the gas-phase dissociative electron attachment e⁻ + SiCl3(acac) → SiCl3 + acac⁻, acac: acetylacetonato by PBE0-D3(BJ)//ωB97X-D3(BJ) (remark: not checked against measurements) -> thermochemical onset at 0 K 1.29 eV
Si (Fd-3m), ordered alloy formed by replacing 1 out of every 16 Si atoms with Pb, electrically neutral F-43m cell of Si15Pb, tensile test along [111], fully relaxed apart from the imposed strain by RPBE -> true tensile stress at 1% strain 1.52 GPa, true tensile stress at 2.5% strain 3.73 GPa, true tensile stress at 5% strain 7.13 GPa, true tensile stress at 7.5% strain 10.1 GPa, true tensile stress at 10% strain 12.5 GPa, true tensile stress at 12.5% strain 14.2 GPa
WOF4 + AlH3 → WH(O)F3 + AlH2F (gas-phase ligand exchange) by transition-state theory with Eckart tunneling on ωB97M-V//ωB97X-D3(BJ) (remark: not checked against measurements; in ωB97M-V at 300 °C it's limited by collisions, so only an upper bound; overstated, as the saddle lies below the reactants) -> common logarithm of the high-pressure limiting rate coefficient in cm³ molecule⁻¹ s⁻¹ at 100 °C -9.4, common logarithm of the high-pressure limiting rate coefficient in cm³ molecule⁻¹ s⁻¹ at 200 °C -9.3, common logarithm of the high-pressure limiting rate coefficient in cm³ molecule⁻¹ s⁻¹ at 300 °C -9.3, common logarithm of the high-pressure limiting rate coefficient in cm³ molecule⁻¹ s⁻¹ at 400 °C -9.2
aniline adsorbed on θ-TaN(0001), with a full layer of NH in the places of the next N, not dissociated, surface concentration 1.12E14 cm-2 by r2SCAN+rVV10 (remark: not checked against measurements; an idealized termination) -> adsorption energy E_ads (negative = exothermic) -0.62 eV
tungsten substituted on the hafnium site at the 180° domain wall on (010) in ferroelectric Pca2_1 HfO2, locally Pbca wall with tetragonal-mode reversal but no polar-layer shift, moving with O going through the metal plane, one q = +2 defect per 106 Å² of wall, located at (0, 0, 0) in the non-polar parent cell by r2SCAN+rVV10 (remark: not checked against measurements) -> energy barrier for moving the defect-free domain wall over the same wall area 1.570 eV
hexagonal GaN (P63mc), slip by 1/3[-12-10] on the (10-10) plane, cut at d = 1.83 Å, in-plane biaxial strain ε∥ = −2% (tension positive) by DFT (r2SCAN) (remark: not checked against measurements) -> γus (normal relaxation only) 2360 mJ/m², fractional slip displacement at the energy maximum, relaxed only along the plane normal 0.5, peak restoring shear stress from the GSFE curve, normal-only relaxation 24.67 GPa
the aqueous conversion of [Cu(NH3)4(H2O)2]²⁺ (octahedral, doublet) to [Cu(NH3)4]²⁺ (square planar, doublet), balanced by liquid water by LC-ωPBE-D3(BJ)/SMD//B3LYP-D4 with no outer waters (remark: not checked against measurements) -> Gibbs energy change under standard-state conditions at 25 °C -5.2 kJ/mol
SiOₓ (amorphous, x = 1.5, cell formula Si44O66), reaction Si-Si + NH3 → Si-NH2 + H-Si of one molecule with one Si-Si bond, averaged over 3 representative bonds by r2SCAN on r2SCAN+rVV10 geometries (remark: the same calculation in r2SCAN+rVV10 missed its lab check on reaction energies; the glass is a bond-switching model; many such bonds gave no path) -> reaction energy relative to the gas-phase molecule and the pristine glass (negative = exothermic) 0.68 eV